Calculated properties

Task: estimate the r2SCAN result for non-crystalline Co₁₉Fe₆₈Y₁₃ (remark: a learned potential made the glass).
Answer: vibrational specific heat (harmonic, T = 500 K) 0.400 J/(g K) and vibrational specific heat (harmonic, T = 600 K) 0.403 J/(g K)

Q: What does r2SCAN+rVV10 give for HfO₂-Al₂O₃-TiO₂ glass (26.4 mol% TiO₂ and 14.9 mol% Al₂O₃, balance HfO₂) (remark: a learned potential made the glass)?
A: The mass density ρm is 6.79 g/cm^3.

Task: estimate the r2SCAN result for tungsten replacing tin (W_Sn) in Sn₀.₃₃₃₃O₀.₆₆₆₇ glass (mean of the individual site values) (remark: the same calculation in HSE06 failed its lab check; a learned potential made the glass; only 1 of 6 sites gave a value).
Answer: (2+/0) CTL above the VBM 1.95 eV

Q: What does HSE06 give for interstitial Al in amorphous Al3O3N (mean over sites) (remark: this method missed its lab check in oxides; a learned potential made the glass)?
A: The vertical trap level above the valence band edge for q = +2 → +3 is 0.54 eV, the vertical (Franck–Condon) +2 → +3 transition level below the CBM is 4.04 eV, the vertical trap level above the valence band edge for q = +1 → +2 is 0.93 eV and the vertical (Franck–Condon) +1 → +2 transition level below the CBM is 3.65 eV.

Q: What does r2SCAN give for non-crystalline Co₇₁Hf₉Ta₂₀ (remark: a learned potential made the glass; this method failed its lab check)?
A: The lattice thermal conductivity κL at room temperature is 0.58 W/m·K.

Q: What does r2SCAN+rVV10 give for Si₀.₇₉N₀.₁₆H₀.₀₅ glass (2.418 g/cm3) (remark: a learned potential made the glass)?
A: The pressure in the simulation cell is 0.3 GPa.

Task: estimate the HSE06 result for aluminum replacing silicon (Al_Si) in La₀.₁₈₁₈Si₀.₁₈₁₈O₀.₆₃₆₄ glass (mean of the individual site values) (remark: this method missed its lab check; a learned potential made the glass; only 2 of 6 sites gave a value).
Answer: vertical trap level above the valence band edge for q = 0 → -1 3.06 eV and vertical (Franck–Condon) 0 → -1 transition level below the CBM 2.97 eV

Task: estimate the r2SCAN+rVV10 result for amorphous Si93Zr7 oxynitride with 20% N (remark: a learned potential made the glass; the cells have voids; this method failed its lab check; its conductivities tend to be low).
Answer: thermal conductivity at room temperature from Allen-Feldman theory 0.900 W/m·K and thermal diffusivity at room temperature 0.508 mm²/s